Calculated properties

crystal	symmetry	functional	elastic Debye temperature [K]
monoclinic TiV2TaO8	Pm	MACE-MPA-0 (machine-learned potential)	421.9